Relaxed structures from a DFT study of a Ga vacancy near the interface of pseudomorphic Al0.5Ga0.5N on GaN(0001)

They can include metastable forms and reference structures, such as a clean host or a free molecule. Learned potentials proposed many of the starting structures, and made any amorphous part.

A periodic cell (Al40Ga119N160, charge +1), relaxed in r2SCAN:
319
Lattice="12.7344 0 0 0 11.0283 0 0 0 25.6158" pbc="T T T"
N 0.004 1.837 0.731
N 3.182 1.833 0.685
N 6.371 1.823 0.676
N 9.553 1.833 0.685
N 1.59 4.592 0.683
N 4.775 4.594 0.73
N 7.968 4.595 0.684
N 11.149 4.595 0.73
N 0.001 7.349 0.682
N 6.369 7.349 0.685
N 3.186 7.352 0.729
N 9.557 7.352 0.729
N 1.594 10.108 0.73
N 4.775 10.102 0.683
N 7.963 10.104 0.729
N 11.144 10.106 0.685
Ga 4.772 0.912 1.327
Ga 7.968 0.917 1.338
Ga 11.143 0.911 1.34
Ga 3.174 3.668 1.334
Ga 6.378 3.664 1.32
Ga 9.557 3.666 1.336
Ga 1.588 6.428 1.339
Ga 4.782 6.437 1.346
Ga 7.958 6.433 1.337
Ga 6.363 9.185 1.339
Ga 12.732 9.183 1.34
Ga 1.597 0.918 1.352
Ga 0.008 3.676 1.352
Ga 11.152 6.435 1.352
Ga 3.188 9.191 1.351
Ga 9.561 9.191 1.351
N 1.593 0.919 3.305
N 4.776 0.919 3.288
N 7.957 0.921 3.293
N 11.139 0.918 3.297
N 0.001 3.677 3.305
N 3.182 3.675 3.293
N 6.369 3.672 3.284
N 9.549 3.675 3.293
N 1.589 6.432 3.297
N 4.777 6.431 3.302
N 7.957 6.43 3.295
N 11.144 6.435 3.304
N 3.184 9.191 3.304
N 6.364 9.188 3.296
N 9.552 9.191 3.304
N 12.731 9.189 3.297
Ga 3.185 1.836 3.933
Ga 6.365 1.838 3.93
Ga 9.549 1.837 3.933
Ga 12.732 1.838 3.935
Ga 1.592 4.596 3.937
Ga 4.777 4.591 3.927
Ga 7.956 4.593 3.931
Ga 11.142 4.596 3.934
Ga 0 7.353 3.939
Ga 3.182 7.351 3.933
Ga 6.368 7.352 3.935
Ga 9.55 7.351 3.933
Ga 1.589 10.107 3.934
Ga 4.775 10.108 3.933
Ga 7.956 10.107 3.93
Ga 11.143 10.109 3.938
N 3.183 1.84 5.887
N 6.365 1.84 5.885
N 9.547 1.84 5.887
N 12.732 1.839 5.889
N 1.591 4.596 5.891
N 4.775 4.595 5.884
N 7.956 4.596 5.886
N 11.14 4.596 5.888
N 3.182 7.353 5.888
N 6.365 7.353 5.889
N 9.548 7.353 5.888
N 12.733 7.354 5.892
N 1.589 10.11 5.889
N 4.774 10.112 5.888
N 7.956 10.112 5.885
N 11.14 10.111 5.891
Ga 1.59 0.92 6.526
Ga 4.774 0.921 6.526
Ga 7.956 0.92 6.526
Ga 11.141 0.92 6.526
Ga 3.183 3.678 6.525
Ga 6.365 3.677 6.526
Ga 9.548 3.678 6.525
Ga 12.732 3.677 6.527
Ga 1.591 6.435 6.527
Ga 4.773 6.433 6.525
Ga 7.957 6.434 6.525
Ga 11.14 6.434 6.527
Ga 3.182 9.191 6.526
Ga 6.366 9.192 6.524
Ga 9.548 9.192 6.526
Ga 12.733 9.192 6.528
N 1.588 0.922 8.481
N 4.772 0.922 8.478
N 7.955 0.922 8.48
N 11.138 0.922 8.479
N 3.181 3.679 8.478
N 6.363 3.678 8.48
N 9.547 3.679 8.478
N 12.73 3.679 8.481
N 1.589 6.436 8.48
N 4.772 6.435 8.48
N 7.955 6.435 8.478
N 11.138 6.436 8.482
N 3.18 9.193 8.481
N 6.364 9.193 8.477
N 9.546 9.193 8.481
N 12.731 9.193 8.48
Ga 3.181 1.841 9.117
Ga 6.362 1.84 9.119
Ga 9.548 1.841 9.117
Ga 12.729 1.84 9.118
Ga 1.59 4.598 9.116
Ga 4.771 4.597 9.119
Ga 7.956 4.598 9.116
Ga 11.137 4.597 9.119
Ga 3.179 7.354 9.119
Ga 6.364 7.355 9.116
Ga 9.546 7.354 9.119
Ga 12.732 7.355 9.117
Ga 1.587 10.111 9.119
Ga 4.773 10.112 9.116
Ga 7.954 10.111 9.118
Ga 11.139 10.112 9.116
N 3.182 1.843 11.069
N 6.361 1.84 11.074
N 9.549 1.843 11.069
N 12.728 1.84 11.074
N 1.59 4.599 11.069
N 4.769 4.597 11.074
N 7.957 4.6 11.069
N 11.136 4.597 11.075
N 3.178 7.354 11.074
N 6.366 7.357 11.069
N 9.544 7.354 11.074
N 12.733 7.357 11.069
N 1.586 10.111 11.074
N 4.774 10.114 11.068
N 7.953 10.112 11.074
N 11.141 10.114 11.069
Ga 1.589 0.923 11.704
Ga 4.77 0.921 11.715
Ga 7.956 0.923 11.704
Ga 11.137 0.921 11.714
Ga 3.178 3.678 11.715
Ga 6.365 3.68 11.704
Ga 9.545 3.678 11.715
Ga 12.732 3.68 11.704
Ga 1.586 6.435 11.715
Ga 4.773 6.437 11.704
Ga 7.954 6.435 11.715
Ga 11.14 6.437 11.704
Ga 3.182 9.195 11.704
Ga 6.362 9.193 11.714
Ga 9.548 9.195 11.704
Ga 12.729 9.192 11.715
N 1.619 0.94 13.655
N 4.742 0.905 13.68
N 7.986 0.941 13.657
N 11.108 0.904 13.679
N 0.028 3.698 13.655
N 3.149 3.662 13.68
N 6.395 3.698 13.656
N 9.516 3.662 13.681
N 1.557 6.419 13.679
N 7.925 6.419 13.68
N 4.804 6.455 13.656
N 11.171 6.455 13.656
N 3.212 9.213 13.656
N 6.333 9.177 13.679
N 9.579 9.213 13.657
N 12.7 9.175 13.68
Al 3.18 1.841 14.26
Ga 6.365 1.843 14.274
Al 9.548 1.841 14.26
Ga 12.732 1.842 14.274
Al 1.588 4.599 14.261
Ga 4.773 4.599 14.274
Al 7.955 4.599 14.262
Ga 11.141 4.6 14.273
Ga 3.181 7.357 14.273
Al 6.364 7.357 14.26
Ga 9.55 7.357 14.273
Al 12.732 7.356 14.263
Ga 1.59 10.113 14.274
Al 4.773 10.113 14.262
Ga 7.957 10.114 14.275
Al 11.14 10.113 14.263
N 3.146 1.82 16.154
N 9.515 1.821 16.156
N 0.026 1.858 16.232
N 6.393 1.861 16.235
N 1.555 4.58 16.156
N 4.802 4.616 16.234
N 7.921 4.58 16.161
N 11.169 4.616 16.232
N 6.332 7.341 16.154
N 12.699 7.335 16.159
N 3.21 7.374 16.232
N 9.579 7.374 16.232
N 1.619 10.129 16.233
N 4.741 10.095 16.158
N 7.986 10.132 16.235
N 11.108 10.093 16.158
Al 1.593 0.924 16.797
Ga 4.763 0.919 16.801
Al 7.959 0.927 16.798
Ga 11.132 0.917 16.803
Al 0.001 3.68 16.795
Ga 3.171 3.672 16.797
Al 6.366 3.683 16.798
Ga 9.541 3.673 16.795
Ga 1.582 6.432 16.802
Al 4.778 6.442 16.793
Ga 7.948 6.436 16.795
Al 11.144 6.439 16.798
Al 3.186 9.197 16.797
Ga 6.357 9.192 16.805
Al 9.553 9.198 16.798
Ga 12.724 9.188 16.802
N 1.621 0.939 18.693
N 7.993 0.947 18.693
N 0.031 3.696 18.69
N 6.393 3.701 18.707
N 4.813 6.465 18.684
N 11.175 6.454 18.694
N 3.218 9.215 18.693
N 9.585 9.215 18.693
N 4.735 0.906 18.759
N 11.109 0.902 18.764
N 3.142 3.651 18.752
N 9.52 3.655 18.754
N 1.561 6.417 18.764
N 7.923 6.426 18.753
N 6.335 9.181 18.767
N 12.701 9.171 18.763
Ga 0.005 1.843 19.33
Al 3.173 1.836 19.328
Al 9.545 1.836 19.333
Al 1.585 4.593 19.325
Ga 4.775 4.603 19.336
Al 7.953 4.601 19.323
Ga 11.145 4.599 19.327
Al 12.729 7.35 19.33
Ga 3.194 7.359 19.329
Al 6.362 7.357 19.328
Ga 9.557 7.36 19.332
Ga 1.597 10.113 19.33
Al 4.771 10.114 19.332
Ga 7.967 10.122 19.336
Al 11.138 10.108 19.33
Ga 6.368 1.857 19.351
N 6.393 1.601 21.245
N 3.139 1.81 21.229
N 9.522 1.812 21.233
N 1.527 4.576 21.223
N 4.561 4.75 21.224
N 8.144 4.7 21.172
N 6.338 7.341 21.227
N 12.701 7.332 21.226
N 4.728 10.072 21.231
N 11.115 10.091 21.225
N 0.031 1.851 21.297
N 11.194 4.612 21.292
N 3.203 7.39 21.294
N 9.606 7.392 21.296
N 1.616 10.129 21.296
N 8.008 10.11 21.301
Al 1.589 0.916 21.868
Ga 4.747 0.91 21.885
Al 7.992 0.903 21.89
Ga 11.141 0.909 21.866
Ga 9.549 3.65 21.881
Al 0.002 3.66 21.876
Ga 3.161 3.653 21.874
Ga 1.584 6.429 21.862
Al 11.151 6.434 21.866
Al 4.782 6.474 21.879
Ga 7.957 6.451 21.875
Al 3.173 9.203 21.875
Ga 6.365 9.194 21.863
Al 9.573 9.196 21.871
Ga 12.726 9.183 21.864
N 1.632 0.936 23.764
N 4.77 0.905 23.847
N 7.971 0.948 23.785
N 11.109 0.895 23.828
N 3.144 3.647 23.829
N 9.534 3.648 23.832
N 0.04 3.689 23.767
N 1.562 6.409 23.823
N 7.932 6.418 23.83
N 4.818 6.454 23.77
N 11.183 6.45 23.762
N 3.219 9.21 23.767
N 6.335 9.168 23.825
N 9.592 9.213 23.767
N 12.702 9.167 23.825
N 6.407 3.636 24.013
Ga 0.007 1.835 24.395
Al 3.188 1.828 24.403
Al 6.375 1.798 24.365
Al 9.547 1.829 24.403
Al 1.589 4.591 24.401
Ga 4.779 4.59 24.359
Al 7.981 4.596 24.38
Ga 11.158 4.597 24.394
Al 0.001 7.348 24.398
Al 6.371 7.35 24.403
Ga 3.188 7.353 24.394
Ga 9.565 7.357 24.393
Ga 1.596 10.109 24.395
Al 4.775 10.103 24.401
Ga 7.967 10.107 24.393
Al 11.145 10.105 24.402

A periodic cell (Al40Ga119N160, charge +1), relaxed in r2SCAN:
319
Lattice="12.7344 0 0 0 11.0283 0 0 0 25.6158" pbc="T T T"
N 3.165 1.844 0.693
N 9.559 1.845 0.689
N 12.733 1.845 0.73
N 1.587 4.596 0.683
N 4.767 4.601 0.734
N 7.967 4.601 0.691
N 11.147 4.599 0.727
N 3.179 7.348 0.73
N 6.364 7.347 0.683
N 9.556 7.353 0.729
N 12.732 7.353 0.681
N 1.589 10.111 0.726
N 4.766 10.092 0.69
N 7.958 10.099 0.73
N 11.138 10.112 0.679
N 6.354 1.836 0.892
Ga 4.748 0.904 1.307
Ga 7.974 0.916 1.308
Ga 11.141 0.915 1.341
Ga 3.172 3.677 1.347
Ga 6.373 3.693 1.32
Ga 9.552 3.679 1.345
Ga 1.581 6.429 1.342
Ga 7.956 6.437 1.342
Ga 6.358 9.181 1.341
Ga 9.559 9.192 1.349
Ga 12.726 9.187 1.336
Ga 1.587 0.92 1.354
Ga 0.005 3.683 1.355
Ga 4.777 6.44 1.353
Ga 11.151 6.438 1.353
Ga 3.178 9.187 1.353
N 1.585 0.92 3.306
N 4.762 0.914 3.296
N 7.959 0.92 3.293
N 11.138 0.918 3.297
N 3.175 3.677 3.302
N 6.365 3.683 3.302
N 9.549 3.678 3.3
N 12.733 3.679 3.306
N 1.584 6.432 3.299
N 4.772 6.437 3.306
N 7.955 6.435 3.298
N 11.142 6.436 3.305
N 3.177 9.189 3.305
N 6.36 9.187 3.298
N 9.55 9.192 3.302
N 12.727 9.19 3.295
Ga 3.174 1.84 3.935
Ga 6.359 1.837 3.917
Ga 9.551 1.841 3.931
Ga 12.728 1.84 3.937
Ga 1.586 4.599 3.942
Ga 4.766 4.598 3.932
Ga 7.961 4.6 3.934
Ga 11.142 4.599 3.938
Ga 3.176 7.351 3.936
Ga 6.364 7.35 3.94
Ga 9.549 7.353 3.935
Ga 12.731 7.355 3.939
Ga 1.584 10.108 3.936
Ga 4.769 10.103 3.933
Ga 7.953 10.104 3.926
Ga 11.14 10.11 3.938
N 3.18 1.838 5.89
N 6.363 1.839 5.878
N 9.546 1.838 5.886
N 12.73 1.839 5.89
N 1.589 4.596 5.894
N 4.773 4.596 5.888
N 7.955 4.596 5.888
N 11.139 4.596 5.891
N 3.18 7.353 5.89
N 6.364 7.354 5.892
N 9.547 7.353 5.889
N 12.731 7.354 5.892
N 1.587 10.11 5.89
N 4.771 10.111 5.888
N 7.955 10.112 5.883
N 11.139 10.11 5.891
Ga 1.586 0.918 6.527
Ga 4.773 0.92 6.524
Ga 7.954 0.92 6.524
Ga 11.14 0.919 6.526
Ga 3.18 3.677 6.527
Ga 6.364 3.675 6.525
Ga 9.549 3.677 6.525
Ga 12.731 3.677 6.53
Ga 1.588 6.435 6.53
Ga 4.771 6.435 6.528
Ga 7.956 6.436 6.527
Ga 11.139 6.435 6.529
Ga 3.178 9.19 6.527
Ga 6.364 9.192 6.524
Ga 9.548 9.191 6.526
Ga 12.731 9.19 6.529
N 1.588 0.92 8.481
N 4.773 0.92 8.477
N 7.954 0.92 8.478
N 11.138 0.92 8.478
N 3.181 3.676 8.479
N 6.364 3.675 8.479
N 9.547 3.676 8.477
N 12.731 3.677 8.483
N 1.589 6.434 8.481
N 4.772 6.433 8.481
N 7.956 6.433 8.478
N 11.139 6.434 8.482
N 3.18 9.191 8.481
N 6.364 9.192 8.477
N 9.546 9.191 8.48
N 12.731 9.191 8.48
Ga 3.182 1.839 9.117
Ga 6.363 1.838 9.119
Ga 9.548 1.839 9.116
Ga 12.73 1.838 9.119
Ga 1.59 4.597 9.117
Ga 4.772 4.595 9.119
Ga 7.957 4.596 9.116
Ga 11.138 4.596 9.119
Ga 3.179 7.352 9.12
Ga 6.365 7.353 9.116
Ga 9.546 7.352 9.119
Ga 12.732 7.354 9.118
Ga 1.587 10.109 9.12
Ga 4.773 10.11 9.116
Ga 7.954 10.11 9.119
Ga 11.14 10.111 9.117
N 3.184 1.839 11.068
N 6.363 1.837 11.073
N 9.55 1.84 11.068
N 12.73 1.836 11.074
N 1.593 4.596 11.069
N 4.771 4.594 11.073
N 7.959 4.596 11.068
N 11.138 4.594 11.074
N 0 7.354 11.069
N 3.179 7.351 11.074
N 6.367 7.354 11.067
N 9.546 7.351 11.073
N 1.588 10.108 11.074
N 4.776 10.111 11.068
N 7.954 10.108 11.073
N 11.142 10.111 11.068
Ga 1.591 0.92 11.705
Ga 4.771 0.918 11.715
Ga 7.958 0.92 11.705
Ga 11.139 0.918 11.715
Ga -0.001 3.677 11.704
Ga 3.18 3.675 11.716
Ga 6.367 3.677 11.704
Ga 9.547 3.675 11.715
Ga 1.588 6.432 11.715
Ga 4.775 6.434 11.704
Ga 7.955 6.432 11.714
Ga 11.142 6.434 11.704
Ga 3.183 9.191 11.705
Ga 6.363 9.189 11.715
Ga 9.55 9.191 11.704
Ga 12.73 9.189 11.715
N 1.623 0.937 13.655
N 4.744 0.9 13.679
N 7.99 0.937 13.655
N 11.111 0.901 13.679
N 0.031 3.694 13.655
N 3.152 3.658 13.679
N 6.398 3.694 13.655
N 9.519 3.658 13.679
N 1.56 6.415 13.679
N 7.927 6.415 13.678
N 4.806 6.451 13.655
N 11.174 6.452 13.655
N 3.215 9.208 13.656
N 6.335 9.172 13.679
N 9.581 9.209 13.655
N 12.703 9.172 13.679
Ga 0.001 1.839 14.274
Al 3.184 1.837 14.262
Ga 6.368 1.838 14.274
Al 9.551 1.838 14.262
Al 1.592 4.595 14.261
Ga 4.777 4.595 14.274
Al 7.959 4.595 14.261
Ga 11.144 4.596 14.273
Al 0 7.352 14.262
Ga 3.185 7.353 14.274
Al 6.367 7.351 14.261
Ga 9.552 7.353 14.274
Ga 1.593 10.11 14.275
Al 4.775 10.109 14.262
Ga 7.96 10.11 14.274
Al 11.143 10.109 14.262
N 3.152 1.817 16.157
N 9.519 1.818 16.157
N 0.031 1.855 16.232
N 6.397 1.854 16.231
N 1.56 4.576 16.157
N 4.806 4.611 16.232
N 7.926 4.575 16.157
N 11.174 4.612 16.231
N 6.335 7.331 16.156
N 12.703 7.333 16.157
N 3.214 7.368 16.233
N 9.581 7.368 16.232
N 1.622 10.125 16.233
N 4.743 10.089 16.157
N 7.989 10.125 16.233
N 11.111 10.089 16.156
Al 1.598 0.92 16.797
Ga 4.769 0.913 16.801
Al 7.963 0.921 16.796
Ga 11.136 0.913 16.799
Al 0.006 3.678 16.796
Ga 3.176 3.67 16.799
Al 6.373 3.676 16.796
Ga 9.545 3.672 16.797
Ga 1.585 6.428 16.801
Al 4.781 6.434 16.796
Ga 7.952 6.428 16.8
Al 11.148 6.435 16.797
Al 3.189 9.191 16.798
Ga 6.359 9.184 16.8
Al 9.556 9.192 16.796
Ga 12.727 9.185 16.802
N 1.63 0.937 18.692
N 7.994 0.938 18.692
N 0.037 3.696 18.691
N 6.404 3.691 18.693
N 4.812 6.451 18.692
N 11.18 6.453 18.692
N 3.22 9.208 18.693
N 9.588 9.209 18.691
N 4.747 0.898 18.762
N 11.114 0.899 18.759
N 3.153 3.656 18.759
N 9.523 3.659 18.755
N 1.562 6.414 18.762
N 7.929 6.413 18.761
N 6.335 9.167 18.759
N 12.704 9.171 18.763
Ga 0.011 1.842 19.328
Al 3.183 1.834 19.328
Ga 6.375 1.838 19.334
Al 9.55 1.837 19.32
Al 1.59 4.591 19.328
Ga 4.784 4.595 19.325
Al 7.959 4.59 19.322
Ga 11.153 4.599 19.328
Al 6.364 7.346 19.33
Al 12.732 7.349 19.329
Ga 3.194 7.354 19.33
Ga 9.56 7.356 19.329
Ga 1.602 10.112 19.33
Al 4.774 10.104 19.33
Ga 7.966 10.109 19.322
Al 11.139 10.107 19.328
N 3.152 1.82 21.22
N 9.524 1.825 21.21
N 1.559 4.574 21.224
N 7.934 4.572 21.214
N 6.334 7.324 21.227
N 12.702 7.333 21.224
N 4.744 10.082 21.221
N 11.107 10.091 21.225
N 6.401 1.849 21.309
N 0.036 1.856 21.292
N 4.805 4.607 21.286
N 11.179 4.615 21.294
N 3.218 7.365 21.294
N 9.584 7.37 21.294
N 1.626 10.126 21.296
N 7.987 10.118 21.282
Al 1.604 0.92 21.856
Ga 4.777 0.914 21.886
Al 7.973 0.918 21.855
Ga 11.135 0.918 21.852
Al 0.008 3.679 21.858
Ga 3.177 3.668 21.857
Al 6.379 3.673 21.861
Ga 9.548 3.672 21.854
Ga 1.585 6.428 21.857
Al 4.783 6.425 21.86
Ga 7.954 6.422 21.858
Al 11.15 6.438 21.858
Al 3.191 9.189 21.86
Ga 6.358 9.181 21.856
Al 9.552 9.196 21.856
Ga 12.726 9.187 21.858
N 8.197 0.833 23.705
N 6.413 3.902 23.713
N 4.528 0.778 23.778
N 1.609 0.935 23.759
N 11.13 0.902 23.818
N 0.038 3.7 23.759
N 3.14 3.66 23.825
N 9.532 3.665 23.823
N 1.549 6.41 23.821
N 7.94 6.428 23.823
N 4.802 6.452 23.763
N 11.184 6.459 23.759
N 3.199 9.179 23.762
N 6.327 9.158 23.824
N 9.587 9.205 23.759
N 12.695 9.171 23.822
Ga 0.003 1.857 24.397
Al 3.161 1.855 24.415
Al 9.569 1.86 24.411
Al 1.585 4.598 24.398
Ga 4.772 4.576 24.4
Al 7.984 4.6 24.411
Ga 11.156 4.606 24.388
Ga 3.175 7.336 24.395
Al 6.365 7.338 24.397
Ga 9.565 7.353 24.394
Al 12.732 7.354 24.397
Ga 1.592 10.107 24.388
Al 4.763 10.074 24.41
Ga 7.941 10.106 24.397
Al 11.138 10.112 24.395

A periodic cell (Al40Ga119N160, charge +3), relaxed in r2SCAN:
319
Lattice="12.7344 0 0 0 11.0283 0 0 0 25.6158" pbc="T T T"
N 3.159 1.839 0.66
N 9.547 1.861 0.657
N 12.724 1.853 0.697
N 1.601 4.582 0.665
N 4.789 4.559 0.698
N 7.979 4.597 0.657
N 11.15 4.605 0.711
N 3.18 7.323 0.699
N 0 7.35 0.663
N 6.368 7.351 0.67
N 9.556 7.361 0.694
N 1.587 10.105 0.706
N 4.763 10.076 0.662
N 7.931 10.132 0.698
N 11.131 10.119 0.665
Ga 1.54 0.908 1.339
Ga 11.183 0.91 1.339
Ga 0.01 3.688 1.347
Ga 1.573 6.415 1.331
Ga 11.16 6.442 1.345
Ga 4.766 6.464 1.343
Ga 7.975 6.485 1.341
Ga 3.14 9.139 1.339
Ga 9.585 9.172 1.341
Ga 12.725 9.178 1.328
Ga 4.463 0.734 1.41
Ga 3.159 3.662 1.35
Ga 9.579 3.696 1.363
Ga 6.342 9.178 1.352
Ga 8.245 0.781 1.452
Ga 6.396 3.997 1.453
N 1.59 0.918 3.284
N 4.773 0.914 3.265
N 7.96 0.924 3.294
N 11.132 0.921 3.281
N 0.001 3.676 3.291
N 3.182 3.673 3.288
N 6.377 3.673 3.295
N 9.553 3.678 3.294
N 1.586 6.43 3.281
N 4.778 6.422 3.283
N 7.957 6.427 3.281
N 11.141 6.439 3.289
N 3.182 9.185 3.284
N 6.363 9.182 3.288
N 9.542 9.196 3.281
N 12.725 9.191 3.279
Ga 6.358 1.832 3.936
Ga 12.733 1.842 3.945
Ga 1.583 4.601 3.947
Ga 11.157 4.606 3.947
Ga 3.173 7.344 3.941
Ga 0 7.356 3.941
Ga 9.556 7.353 3.945
Ga 1.582 10.103 3.939
Ga 11.144 10.107 3.945
Ga 3.156 1.85 3.959
Ga 9.578 1.859 3.975
Ga 4.745 4.6 3.965
Ga 7.992 4.607 3.975
Ga 6.365 7.34 3.95
Ga 4.771 10.076 3.96
Ga 7.951 10.077 3.965
N 3.183 1.835 5.885
N 6.363 1.835 5.863
N 9.548 1.838 5.895
N 12.731 1.836 5.884
N 1.592 4.593 5.886
N 4.776 4.591 5.889
N 7.958 4.594 5.895
N 11.141 4.595 5.886
N 3.184 7.348 5.881
N 6.365 7.35 5.885
N 9.547 7.353 5.883
N 12.733 7.351 5.883
N 1.589 10.107 5.88
N 4.773 10.108 5.885
N 7.955 10.11 5.888
N 11.138 10.109 5.883
Ga 1.585 0.913 6.54
Ga 4.772 0.916 6.541
Ga 7.955 0.918 6.544
Ga 11.145 0.914 6.544
Ga 3.177 3.675 6.544
Ga 6.365 3.673 6.544
Ga 12.733 3.675 6.54
Ga 1.588 6.432 6.537
Ga 4.772 6.434 6.544
Ga 7.958 6.438 6.546
Ga 11.143 6.434 6.539
Ga 3.175 9.185 6.539
Ga 6.363 9.186 6.545
Ga 9.553 9.188 6.543
Ga 12.732 9.187 6.536
Ga 9.556 3.679 6.551
N 1.589 0.917 8.481
N 4.775 0.918 8.477
N 7.954 0.918 8.481
N 11.14 0.917 8.482
N 3.182 3.674 8.481
N 6.365 3.672 8.481
N 9.549 3.675 8.485
N 12.732 3.674 8.483
N 1.59 6.432 8.479
N 4.773 6.43 8.483
N 7.957 6.432 8.483
N 11.139 6.432 8.482
N 3.181 9.188 8.48
N 6.364 9.188 8.481
N 9.547 9.189 8.483
N 12.731 9.189 8.478
Ga 3.182 1.836 9.128
Ga 6.363 1.835 9.134
Ga 9.55 1.837 9.13
Ga 12.731 1.836 9.13
Ga 1.59 4.595 9.127
Ga 4.772 4.592 9.131
Ga 7.958 4.594 9.131
Ga 11.141 4.595 9.132
Ga 3.179 7.349 9.13
Ga -0.001 7.352 9.126
Ga 6.365 7.35 9.13
Ga 9.548 7.35 9.132
Ga 1.587 10.106 9.129
Ga 4.772 10.107 9.128
Ga 7.955 10.107 9.132
Ga 11.142 10.108 9.129
N 3.184 1.837 11.072
N 6.362 1.835 11.08
N 9.55 1.837 11.074
N 12.729 1.835 11.078
N 1.592 4.595 11.072
N 4.771 4.592 11.079
N 7.958 4.595 11.075
N 11.138 4.593 11.08
N 3.179 7.348 11.078
N 9.546 7.349 11.08
N 0 7.352 11.072
N 6.367 7.352 11.074
N 1.587 10.105 11.077
N 4.775 10.109 11.072
N 7.954 10.107 11.079
N 11.142 10.108 11.073
Ga 1.59 0.917 11.71
Ga 4.77 0.915 11.723
Ga 7.958 0.918 11.713
Ga 11.138 0.916 11.722
Ga -0.001 3.675 11.711
Ga 3.179 3.673 11.721
Ga 6.366 3.676 11.713
Ga 9.547 3.674 11.723
Ga 1.587 6.43 11.722
Ga 4.774 6.432 11.712
Ga 7.955 6.431 11.724
Ga 11.142 6.433 11.713
Ga 3.181 9.188 11.71
Ga 6.362 9.187 11.722
Ga 9.55 9.19 11.712
Ga 12.73 9.187 11.722
N 1.62 0.935 13.659
N 4.742 0.898 13.686
N 7.988 0.936 13.663
N 11.109 0.899 13.685
N 0.03 3.693 13.662
N 3.151 3.657 13.683
N 6.397 3.693 13.664
N 9.518 3.658 13.686
N 1.559 6.414 13.685
N 4.805 6.45 13.662
N 7.926 6.415 13.687
N 11.172 6.451 13.663
N 3.212 9.205 13.66
N 6.334 9.17 13.685
N 9.579 9.208 13.662
N 12.7 9.171 13.685
Ga -0.001 1.837 14.274
Al 3.179 1.837 14.261
Ga 6.365 1.837 14.275
Al 9.55 1.837 14.263
Al 1.591 4.594 14.264
Ga 4.774 4.595 14.275
Al 7.958 4.595 14.264
Ga 11.143 4.596 14.275
Al -0.001 7.352 14.265
Ga 3.183 7.35 14.276
Al 6.365 7.351 14.267
Ga 9.55 7.353 14.277
Ga 1.591 10.108 14.274
Al 4.772 10.105 14.262
Ga 7.957 10.107 14.275
Al 11.14 10.108 14.265
N 3.144 1.819 16.157
N 9.517 1.819 16.163
N 0.026 1.854 16.236
N 6.393 1.853 16.239
N 1.56 4.574 16.163
N 4.804 4.611 16.238
N 7.926 4.577 16.164
N 11.173 4.614 16.238
N 6.332 7.332 16.168
N 12.701 7.332 16.163
N 3.213 7.364 16.239
N 9.578 7.371 16.242
N 1.619 10.124 16.236
N 4.739 10.082 16.159
N 7.985 10.125 16.239
N 11.106 10.089 16.165
Al 1.591 0.918 16.791
Ga 4.756 0.907 16.78
Al 7.962 0.92 16.786
Ga 11.134 0.913 16.794
Al 0.005 3.677 16.791
Ga 3.175 3.669 16.796
Al 6.37 3.68 16.787
Ga 9.545 3.673 16.79
Ga 1.583 6.427 16.797
Al 4.777 6.432 16.797
Ga 7.95 6.43 16.797
Al 11.146 6.438 16.793
Al 3.183 9.187 16.793
Ga 6.357 9.185 16.797
Al 9.551 9.194 16.796
Ga 12.725 9.185 16.796
N 1.62 0.935 18.691
N 4.726 0.888 18.742
N 7.992 0.941 18.693
N 0.038 3.696 18.694
N 6.405 3.696 18.693
N 4.812 6.445 18.705
N 11.175 6.46 18.697
N 3.213 9.2 18.694
N 9.576 9.216 18.706
N 11.107 0.902 18.765
N 3.158 3.655 18.769
N 9.524 3.662 18.763
N 1.559 6.412 18.766
N 7.927 6.416 18.771
N 6.335 9.172 18.773
N 12.697 9.172 18.765
Ga 0.007 1.841 19.314
Al 3.173 1.827 19.316
Ga 6.346 1.826 19.26
Al 9.549 1.842 19.304
Al 1.592 4.591 19.317
Ga 4.787 4.59 19.317
Al 7.962 4.595 19.305
Ga 11.158 4.605 19.308
Ga 3.189 7.35 19.322
Al 6.362 7.35 19.321
Ga 9.557 7.361 19.318
Al 12.732 7.352 19.318
Ga 1.596 10.11 19.317
Al 4.76 10.102 19.317
Ga 7.958 10.121 19.317
Al 11.137 10.108 19.319
N 3.137 1.809 21.212
N 6.355 1.832 21.221
N 9.508 1.834 21.22
N 1.568 4.569 21.221
N 7.934 4.57 21.223
N 6.333 7.331 21.229
N 12.702 7.335 21.22
N 4.729 10.076 21.213
N 11.097 10.093 21.225
N 0.021 1.856 21.292
N 4.842 4.578 21.331
N 11.185 4.628 21.287
N 3.226 7.347 21.301
N 9.573 7.388 21.304
N 1.62 10.118 21.293
N 7.972 10.172 21.334
Al 1.589 0.913 21.842
Ga 11.128 0.917 21.823
Al 7.917 0.99 21.753
Ga 3.177 3.648 21.83
Al 6.409 3.607 21.752
Al 0.011 3.68 21.837
Ga 9.57 3.69 21.82
Ga 1.583 6.421 21.839
Al 4.791 6.411 21.847
Ga 7.949 6.431 21.825
Al 11.149 6.452 21.838
Al 3.184 9.177 21.845
Ga 6.337 9.191 21.831
Al 9.539 9.218 21.845
Ga 12.722 9.187 21.84
Ga 4.747 0.899 21.882
N 7.771 1.283 23.742
N 6.594 3.334 23.742
N 0.044 3.699 23.745
N 11.17 6.484 23.746
N 4.649 0.835 23.789
N 1.593 0.933 23.75
N 11.054 0.91 23.805
N 3.163 3.63 23.813
N 9.57 3.694 23.808
N 1.551 6.398 23.812
N 4.845 6.374 23.762
N 7.912 6.384 23.81
N 3.209 9.163 23.753
N 6.315 9.165 23.816
N 12.676 9.179 23.813
N 9.527 9.272 23.76
N 6.836 2.111 24.331
Al 3.187 1.798 24.352
Ga 12.729 1.846 24.351
Al 9.596 1.925 24.383
Ga 4.765 4.52 24.372
Al 1.597 4.585 24.376
Al 8.057 4.605 24.384
Ga 11.194 4.637 24.37
Ga 3.184 7.317 24.354
Al 6.362 7.333 24.38
Al 0.001 7.363 24.375
Ga 9.548 7.376 24.352
Ga 1.59 10.101 24.354
Al 4.745 10.116 24.353
Ga 7.883 10.128 24.372
Al 11.123 10.121 24.376
